DFT results

| Formula | Symmetry | Case | Method | Remark | Calculated VBM–CBM gap [eV] | lab value |
|---|---|---|---|---|---|---|
| N2SbU2 | #164 | - | DFT (r2SCAN) | - | 0.0 | - |
| AgAl3Cu2In | #38 | - | hybrid DFT (HSE06) | - | 0.0 | - |
| ClFeO | #13 | in the FeOBr lattice | B1WC | doubtful | 2.3 | unstrained ClFeO (Pmmn): band gap 1.9 eV |
| Cd3Mg3Se5Te | #156 | - | DFT-PBEsol | - | 0.5 | - |
| C14H20MnN2O10 | #2 | - | optB88-vdW | - | 1.3 | - |
| CoInSn | P4mm | at 4 GPa | DFT-PBEsol | - | 0.0 | - |
| O30W6Zr7 | #143 | - | hybrid DFT (HSE06) | - | 0.0 | - |
| ordered In0.8Ga0.2Sb0.4As0.6 | #8 | under biaxial strain of +1% in the (100) plane | BLYP | - | 0.0 | - |
| ReSe4V | #8 | at 4 GPa | HSE06+D3(BJ) | - | 0.0 | - |
| ordered Mg0.25Hg0.25Zn0.5Te0.25Se0.75 | #8 | under biaxial strain of +3% in the (001) plane | hybrid DFT (HSE06) | - | 1.7 | - |
| Al2O4Zn spinel | #227 | under biaxial strain of +2.4% in the (111) plane | evGW0@PBEsol | - | 6.3 | - |
| MnP-type TeZr | #62 | at 3 GPa | HSE12s | - | 0.0 | - |
| Cl4K2Pb | #12 | in the Rb2PbCl4 lattice | PBE0 | - | 4.9 | - |
| CrIr5As | P4/mmm | on the lattice of CrPt5As | DFT-PBEsol | - | 0.0 | - |
| PtSe8Sn2Zr | #10 | - | r²SCAN+rVV10 | - | 0.6 | - |
| F5Nb | #85 | at 1.5 GPa | EV93 | - | 5.3 | - |
| CdHg3Te7Zn3 | #160 | under biaxial strain of -1.2% in the (0001) plane | hybrid DFT (HSE06) | - | 0.8 | - |
| CSi5 | #21 | +4.5% (010) biaxial strain, out-of-plane dimension fixed | DFT-PBEsol | - | 0.0 | - |
| MoNi2Ru2Si6Ta | #8 | +1% uniaxial deformation along [001] | DFT (r2SCAN) | - | 0.0 | - |
| AuCuGa2La | #119 | - | DFT (r2SCAN) | - | 0.0 | - |
| CdLi2S2Se2Si | #5 | - | hybrid DFT (HSE06) | - | 3.2 | - |
| CGaTi2 | #160 | - | HISS+SOC | - | 0.0 | - |
| InS | #58 | -1.5% uniaxial deformation along [100] | DD-RSH-CAM | - | 2.5 | unstrained InS (β, orthorhombic, Pnnm): band gap 2.07 eV (indirect) |
| Fe2Mn5Ni7 | #123 | - | mBEEF | - | 0.0 | - |